Computed values

Q: What does ωB97X-D3(BJ) give for gaseous InF3(OMe2) (name: (dimethyl ether)trifluoroindium)?
A: The zero-point energy is 2.388 eV.

Q: What does r2SCAN ΔSCF on r2SCAN+rVV10 geometries give for a C atom (in C12H15HfO; bonded to H, 2 C and Hf; one of 8 alike) of the adsorbed product of the step O-Hf(MeCp)2(OMe)* + H2O → O-Hf(MeCp)2(OH)* + MeOH (earlier: Hf(MeCp)2Me(OMe) binds at O-H and loses Me as CH4) on α-cristobalite SiO₂(101) surface with 4.9 single silanol groups per nm² (adsorbed at a surface density of 0.61 × 10¹⁴ per cm²) (remark: its lab check passed, but had no case like this; the product may have lower forms)?
A: The core-level C 1s binding energy (from the vacuum level of the adsorbate-free surface, calibrated to one measured line) is 290.22 eV.

Task: estimate the r2SCAN+rVV10//rev-vdW-DF2 result for an adsorbed (CH₃)₃CN layer on Mo–N-terminated β-phase Mo₂N(001) (1.62 nm² surface supercell) (remark: not checked against measurements; the surface itself rearranges; a forced packing, past saturation).
Answer: mean formation energy per adsorbate (4.9 per nm², against CH4(g), NH3(g) and H2(g)) 3.16 eV and mean formation energy per adsorbate (5.6 per nm², against CH4(g), NH3(g) and H2(g)) 3.78 eV

Q: What does harmonic transition-state theory on r2SCAN+rVV10//rev-vdW-DF2 give for SiF₂I₂(ads) → SiF₂I(ads) + I(ads) on CoSi(100) with mixed Co/Si termination (remark: the same calculation in rev-vdW-DF2 missed its lab check on barriers; the slab's lower magnetic state isn't used)?
A: The log10 of the forward rate constant in s⁻¹ (200 °C) is 11.1, the log10 of the forward rate constant in s⁻¹ (300 °C) is 11.4, the log10 of the forward rate constant in s⁻¹ (400 °C) is 11.6, the log10 of the backward rate constant in s⁻¹ (300 °C, per site at unit coverages) is -2.7 and the log10 of the reaction probability per collision from the gas (300 °C) is 0.0.

Task: estimate the ωB97M-V//r2SCAN+rVV10 result for butanal adsorbed on bare Cu2O(111) (coverage 0.81 per nm², intact).
Answer: adsorption energy (negative if bound) -1.38 eV

Task: estimate the rev-vdW-DF2//r2SCAN+rVV10 result for MeSH adsorbed on amorphous Si3N4 with 4.3 NH2 and 4.3 NH per nm² (associative (non-dissociative) adsorption at 0.86 nm⁻²) (remark: not checked against measurements; one small patch, and a learned potential made the glass; the surface is metastable, as it has a lower form).
Answer: adsorption energy (negative if bound) -0.58 eV

Q: What does HSE06 give for an O vacancy near the interface of orthorhombic Hf0.5Zr0.5O2(100) on amorphous SiO2 (4.6 Å into the amorphous SiO2 from interface 2, at a site bonded to 2 Si) (remark: one site in one model; not converged with the cell's size; this method missed its lab check)?
A: The transition level above valence band of orthorhombic Hf0.5Zr0.5O2 (+2/0) is 2.17 eV, the transition level below conduction band of orthorhombic Hf0.5Zr0.5O2 (+2/0) is 3.40 eV, the transition level above valence band of amorphous SiO2 (+2/0) is 2.73 eV and the transition level below conduction band of amorphous SiO2 (+2/0) is 4.74 eV.

Q: What does LAK on r2SCAN geometries give for an O atom (bonded to 1 In, 2 Ga and 1 Zn; 2.82 Å from the defect) at an O vacancy (charge 0; the missing O was bonded to 1 In, 1 Ga and 1 Zn; nearest metals Ga at 1.5 Å, Zn at 1.8 Å, In at 1.8 Å, In at 3.4 Å and Zn at 3.4 Å) in amorphous InGaZnO4 (cooled at 3 K/ps) (remark: such values missed their lab check; a learned potential made the glass)?
A: The quadrupole coupling C_Q of ¹⁷O is 2.46 MHz.

Task: estimate the PBE0-D3(BJ) result for the gas-phase reaction ZnCl(O2CH) → ZnHCl + CO2 (remark: not checked against measurements).
Answer: reaction enthalpy at 298 K 51.3 kJ/mol and reaction entropy at 298 K and 1 bar 131 J/(mol K)

Q: What does PBE0-D3(BJ)//ωB97X-D3(BJ) give for gaseous Hf(EtCp)(NMe2)2 (name: bis(dimethylamido)(ethylcyclopentadienyl)hafnium) (remark: not checked against measurements; more diffuse functions might bind the anion more)?
A: The adiabatic electron affinity is 0.07 eV and the anion vertical detachment energy is 0.13 eV.

Task: estimate the PBE0-D3(BJ) result for gaseous TaBr5.
Answer: dipole moment 0.00 D, HOMO energy -8.23 eV, calculated HOMO-LUMO gap 4.51 eV, zero-point energy 11.2 kJ/mol, standard entropy at 298 K 447 J/(mol K) and harmonic wavenumber of the strongest infrared band 255 cm-1

Q: What does transition-state theory on RPBE//r2SCAN+rVV10 give for the reaction GeH4(g) → GeH3* + H* (dissociative adsorption) at the two atoms of one dimer (bare Si and bare Si) on clean (2×1)-reconstructed Si₀.₅Ge₀.₅(001) (surface cell area 2.46 nm²) (remark: r2SCAN+rVV10 missed its lab check on barriers; one random arrangement of the alloy)?
A: The log10 of the rate of crossing the barrier in s⁻¹ (from the gas at 1 Torr, per free site, 400 °C) is -0.7, the log10 of the rate of crossing the barrier in s⁻¹ (from the gas at 1 Torr, per free site, 600 °C) is 0.2, the log10 of the rate of crossing the barrier in s⁻¹ (from the gas at 1 Torr, per free site, 800 °C) is 0.8 and the log10 of the rate of crossing the barrier in s⁻¹ (from the gas at 1 Torr, per free site, 1000 °C) is 1.2.